DFT results

Q: What does r²SCAN-D4//ωB97X-D3(BJ) give for gaseous V(OH)2⁻ (triplet, anion of: dihydroxovanadium) (remark: the singlet is spin-contaminated, so the true gap is probably about twice this; a ground state's spin is unsure)?
A: The electronic energy of the singlet relative to the triplet is 0.27 eV.

Q: What does r²SCAN-D4//ωB97X-D3(BJ) give for gaseous ZrF⁻ (triplet, anion of: zirconium monofluoride) (remark: the singlet is spin-contaminated, so the true gap is probably about twice this)?
A: The electronic energy of the singlet relative to the triplet is 0.14 eV.

Q: What does B2GP-PLYP-D3(BJ)//ωB97X-D3(BJ) give for gaseous IrFCl⁻ (triplet, anion of: chlorofluoroiridium) (remark: the singlet is spin-contaminated, so the true gap is probably about twice this)?
A: The electronic energy of the singlet relative to the triplet is 0.42 eV.

Q: What does ωB97M-V//ωB97X-D3(BJ) give for gaseous NbS2⁻ (triplet, anion of: niobium disulfide) (remark: the singlet is spin-contaminated, so the true gap is probably about twice this)?
A: The electronic energy of the singlet relative to the triplet is 0.12 eV.

Task: estimate the ωB97M-V//ωB97X-D3(BJ) result for gaseous MnH(CO)3 (name: tricarbonylhydridomanganese) (remark: a ground state's spin is unsure).
Answer: electronic energy of the singlet relative to the triplet 0.25 eV and electronic energy of the quintet relative to the triplet 0.36 eV

Task: estimate the r²SCAN-D4//ωB97X-D3(BJ) result for gaseous MoF2(NH2)⁺ (triplet, cation of: amidodifluoromolybdenum) (remark: the singlet is spin-contaminated, so the true gap is probably about twice this).
Answer: electronic energy of the singlet relative to the triplet 0.25 eV

Q: What does PBE0-D3(BJ)//ωB97X-D3(BJ) give for gaseous Ta(OEt) (name: ethoxotantalum) (remark: the singlet is spin-contaminated, so the true gap is probably about twice this)?
A: The electronic energy of the singlet relative to the triplet is 0.32 eV.

Q: What does B2GP-PLYP-D3(BJ)//ωB97X-D3(BJ) give for gaseous NiO (name: nickel monoxide) (remark: the singlet is spin-contaminated, so the true gap is probably about twice this; spin-contaminated)?
A: The electronic energy of the singlet relative to the triplet is 0.80 eV.

Task: estimate the B2GP-PLYP-D3(BJ)//ωB97X-D3(BJ) result for gaseous RhF2(NH2) (name: amidodifluororhodium) (remark: a ground state's spin is unsure).
Answer: electronic energy of the singlet relative to the triplet -0.12 eV

Task: estimate the ωB97M-V//ωB97X-D3(BJ) result for gaseous CuFCl⁺ (triplet, cation of: chlorofluorocopper) (remark: the singlet is spin-contaminated, so the true gap is probably about twice this; a ground state's spin is unsure).
Answer: electronic energy of the singlet relative to the triplet 0.02 eV

Task: estimate the r²SCAN-D4//ωB97X-D3(BJ) result for gaseous B(SiH3)2⁻ (triplet, anion of: bis(silyl)boron) (remark: the singlet is spin-contaminated, so the true gap is probably about twice this).
Answer: electronic energy of the singlet relative to the triplet 0.17 eV

Task: estimate the PBE0-D3(BJ)//ωB97X-D3(BJ) result for gaseous B(CF3)2⁻ (triplet, anion of: bis(trifluoromethyl)boron) (remark: a ground state's spin is unsure).
Answer: electronic energy of the singlet relative to the triplet 0.16 eV

Q: What does PBE0-D3(BJ)//ωB97X-D3(BJ) give for gaseous NiCl2(PH3) (name: dichloro(phosphine)nickel) (remark: the singlet is spin-contaminated, so the true gap may differ much)?
A: The electronic energy of the singlet relative to the triplet is 0.30 eV.

Task: estimate the B2GP-PLYP-D3(BJ)//ωB97X-D3(BJ) result for gaseous WF2(NH2)⁺ (triplet, cation of: amidodifluorotungsten) (remark: the singlet is spin-contaminated, so the true gap may differ much; a ground state's spin is unsure).
Answer: electronic energy of the singlet relative to the triplet 0.07 eV

Task: estimate the PBE0-D3(BJ)//ωB97X-D3(BJ) result for gaseous NbI3 (name: niobium triiodide) (remark: the singlet is spin-contaminated, so the true gap is probably about twice this).
Answer: electronic energy of the singlet relative to the triplet 0.28 eV

Q: What does B2GP-PLYP-D3(BJ)//ωB97X-D3(BJ) give for gaseous Mo(EtCp)(NO) (name: (ethylcyclopentadienyl)(nitrosyl)molybdenum) (remark: a ground state's spin is unsure; spin-contaminated)?
A: The electronic energy of the singlet relative to the triplet is -0.86 eV and the electronic energy of the quintet relative to the triplet is 0.28 eV.

Task: estimate the PBE0-D3(BJ)//ωB97X-D3(BJ) result for gaseous Ru(dmpd)⁻ (triplet, anion of: (2,4-dimethylpentadienyl)ruthenium) (remark: the singlet is spin-contaminated, so the true gap is probably about twice this).
Answer: electronic energy of the singlet relative to the triplet 0.27 eV

Q: What does B2GP-PLYP-D3(BJ)//ωB97X-D3(BJ) give for gaseous MoF3⁺ (triplet, cation of: molybdenum trifluoride) (remark: the singlet is spin-contaminated, so the true gap is probably about twice this)?
A: The electronic energy of the singlet relative to the triplet is 0.33 eV.

Q: What does ωB97M-V//ωB97X-D3(BJ) give for gaseous MoCl(CO)5⁺ (triplet, cation of: pentacarbonylchloromolybdenum) (remark: the singlet is spin-contaminated, so the true gap is probably about twice this)?
A: The electronic energy of the singlet relative to the triplet is 0.24 eV.

Task: estimate the B2GP-PLYP-D3(BJ)//ωB97X-D3(BJ) result for gaseous BiS⁻ (triplet, anion of: bismuth monosulfide) (remark: the singlet is spin-contaminated, so the true gap is probably about twice this).
Answer: electronic energy of the singlet relative to the triplet 0.21 eV

Q: What does B2GP-PLYP-D3(BJ)//ωB97X-D3(BJ) give for gaseous Zr(OMe)⁺ (triplet, cation of: methoxozirconium) (remark: the singlet is spin-contaminated, so the true gap is probably about twice this)?
A: The electronic energy of the singlet relative to the triplet is 0.22 eV.

Q: What does PBE0-D3(BJ)//ωB97X-D3(BJ) give for gaseous NiHBr (name: bromohydridonickel) (remark: the singlet is spin-contaminated, so the true gap may differ much)?
A: The electronic energy of the singlet relative to the triplet is 0.52 eV.

Task: estimate the B2GP-PLYP-D3(BJ)//ωB97X-D3(BJ) result for gaseous TaH2⁻ (triplet, anion of: tantalum dihydride) (remark: the singlet is spin-contaminated, so the true gap is probably about twice this; a ground state's spin is unsure; spin-contaminated).
Answer: electronic energy of the singlet relative to the triplet 0.22 eV

Task: estimate the r²SCAN-D4//ωB97X-D3(BJ) result for gaseous V(OiPr)3 (name: triisopropoxovanadium) (remark: the singlet is spin-contaminated, so the true gap may differ much).
Answer: electronic energy of the singlet relative to the triplet 0.24 eV

Q: What does B2GP-PLYP-D3(BJ)//ωB97X-D3(BJ) give for gaseous NbMe3 (name: trimethylniobium) (remark: the singlet is spin-contaminated, so the true gap may differ much)?
A: The electronic energy of the singlet relative to the triplet is 0.18 eV.

Q: What does PBE0-D3(BJ)//ωB97X-D3(BJ) give for gaseous TiCpF (name: (cyclopentadienyl)fluorotitanium) (remark: the singlet is spin-contaminated, so the true gap is probably about twice this)?
A: The electronic energy of the singlet relative to the triplet is 0.28 eV.

Task: estimate the B2GP-PLYP-D3(BJ)//ωB97X-D3(BJ) result for gaseous MoOClI (name: chloroiodooxomolybdenum) (remark: the singlet is spin-contaminated, so the true gap is probably about twice this).
Answer: electronic energy of the singlet relative to the triplet 0.26 eV

Q: What does B2GP-PLYP-D3(BJ)//ωB97X-D3(BJ) give for gaseous MoOF⁺ (triplet, cation of: fluorooxomolybdenum) (remark: the singlet is spin-contaminated, so the true gap is probably about twice this)?
A: The electronic energy of the singlet relative to the triplet is 0.27 eV.

Task: estimate the PBE0-D3(BJ)//ωB97X-D3(BJ) result for gaseous ZrCpF (name: (cyclopentadienyl)fluorozirconium) (remark: the singlet is spin-contaminated, so the true gap is probably about twice this).
Answer: electronic energy of the singlet relative to the triplet 0.15 eV

Task: estimate the B2GP-PLYP-D3(BJ)//ωB97X-D3(BJ) result for gaseous Ir(SiH3) (name: (silyl)iridium) (remark: the singlet is spin-contaminated, so the true gap is probably about twice this).
Answer: electronic energy of the singlet relative to the triplet 0.25 eV

Q: What does ωB97M-V//ωB97X-D3(BJ) give for gaseous Mo(EtCp)H2⁺ (triplet, rearranged, cation of: (ethylcyclopentadienyl)dihydridomolybdenum)?
A: The electronic energy of the singlet relative to the triplet is 0.35 eV and the electronic energy of the quintet relative to the triplet is 0.43 eV.

Task: estimate the B2GP-PLYP-D3(BJ)//ωB97X-D3(BJ) result for gaseous MoCp(NH2)2⁺ (triplet, cation of: diamido(cyclopentadienyl)molybdenum) (remark: a ground state's spin is unsure).
Answer: electronic energy of the singlet relative to the triplet 0.15 eV